First-principles data

MACE-MPA-0 (machine-learned potential) run on tetragonal intermetallic Ti4Mo3Al9 (P4/mmm, #123), neutral vacant Mo site (site 2 of 2), 32-atom cell, from the pure elements finished: formation energy = 1.42 eV
r2SCAN run on tetragonal platinum zinc silicide (Pt7ZnSi2) (I4/mmm, #139), neutral antisite Zn on the Pt sublattice (12-fold site), 30-atom cell, from the pure elements finished: formation energy = -0.65 eV
PBEsol run on hexagonal nickel hafnium germanide (Ni6HfGe4) (P-6m2, #187), neutral vacant Ni site (11-fold site), 33-atom cell, from the pure elements finished: formation energy = 1.21 eV
MACE-MPA-0 (machine-learned potential) run on orthorhombic cesium gadolinium manganese selenide (CsGdMnSe3) (Cmcm, #63), neutral vacant Se site (next to 1 Mn), 36-atom cell, from the pure elements (remark: not the ground state) finished: formation energy = 3.01 eV
WC run on BaAgO2 (P4/mmm), neutral Ag-on-Ba antisite, 32-atom cell, from the pure elements (remark: doubtful: it includes the strain energy of another functional's geometry) finished: formation energy = 7.46 eV
HSE06 run on trigonal In5GaP4As2 (P3m1, #156), neutral interstitial As, 36-atom cell, from the pure elements (remark: doubtful: it includes the strain energy of another functional's geometry) finished: formation energy = 2.38 eV
r2SCAN run on Cu4GaP10 (R3m), neutral Cu vacancy (6-fold site), 30-atom cell, from the pure elements finished: formation energy = 1.77 eV
r2SCAN+rVV10+SOC run on Sc8SnSb5 (I-4), neutral N interstitial, 28-atom cell, from the pure elements (remark: doubtful: it includes the strain energy of another functional's geometry) finished: formation energy = -0.78 eV
PBEsol run on monoclinic Ga7PAs4Sb2 (C2, #5), neutral antisite As on the Sb sublattice (site 2 of 2), 28-atom cell, from the pure elements finished: formation energy = -0.52 eV
HSE06+D3(BJ) run on trigonal ordered In0.5Ga0.5S0.375Se0.625 (P3m1, #156), neutral vacant Ga site (next to 1 In and 3 S), 48-atom cell, from the pure elements (remark: doubtful: it includes the strain energy of another functional's geometry) finished: formation energy = 2.95 eV
PBEsol run on tetragonal intermetallic MnCoPd6 (P4/mmm, #123), neutral vacant Pd site (next to 4 Mn and 8 Pd), 32-atom cell, from the pure elements finished: formation energy = 1.74 eV
PET-OMAD-S (machine-learned potential) run on Ba3Sc2NbO9 (P-3m1), neutral Ba vacancy (site 2 of 2), 30-atom cell, from the pure elements finished: formation energy = 9.48 eV